Calculated properties

- w-aluminum nitride, vacancy–Ca defect pair (V(N)–Ca(Al)), charge +1, spin 1/2, about Cs symmetry, nucleus: Al with 3 N at 1.82 to 1.85 Å, with the most spin, mean of 2 alike: PBEsol on HSE06 geometries (remark: the isotropic part lacks core polarization) isotropic ²⁷Al hyperfine coupling a 96.4 MHz, axial ²⁷Al hyperfine coupling b (A∥ = a + 2b) 15.8 MHz
- α-alumina, O–Y defect pair (O(i)–Y(Al)), charge -1, spin 1/2, about C1 symmetry, nucleus: Al with 6 O at 1.84 to 2.02 Å, 1.84 Å from the atom with the most spin: PBEsol on HSE06 geometries (remark: this charge is never the stable one; the isotropic part lacks core polarization) isotropic ²⁷Al hyperfine coupling a -12.4 MHz, axial ²⁷Al hyperfine coupling b (A∥ = a + 2b) 1.08 MHz
- HfZrO4 in Pc, Al on Zr's site next to Ta on Hf's site, polar orthorhombic phase, Hf and Zr in alternate (001) planes, charge +1, spin 1/2, about C1 symmetry, nucleus: Al with 6 O at 1.92 to 1.98 Å, part of the defect, 1.96 Å from the atom with the most spin: r2SCAN on HSE06 geometries (remark: a lower, rearranged state exists; the isotropic part lacks core polarization) isotropic ²⁷Al hyperfine coupling a -24.3 MHz, axial ²⁷Al hyperfine coupling b (A∥ = a + 2b) 0.77 MHz
- cubic diamond (carbon), vacancy–Al defect pair (V(C)–Al(C)), charge -1, spin 1, about D3d symmetry, nucleus: Al with 6 C at 2.02 Å, part of the defect, 2.02 Å from the atom with the most spin: DD-PBE0 on HSE06 geometries (remark: the isotropic part lacks core polarization) isotropic ²⁷Al hyperfine coupling a -72.4 MHz, axial ²⁷Al hyperfine coupling b (A∥ = a + 2b) 1.46 MHz
- h-boron nitride, N–Al defect pair (N(B)–Al(B)), at the measured lattice, charge -1, spin 1/2, about C1 symmetry, nucleus: Al with 3 N at 1.80 Å, part of the defect, 2.41 Å from the atom with the most spin: PBEsol on HSE06 geometries (remark: this charge is never the stable one; a lower, rearranged state exists; the isotropic part lacks core polarization) isotropic ²⁷Al hyperfine coupling a 389 MHz, axial ²⁷Al hyperfine coupling b (A∥ = a + 2b) 26.6 MHz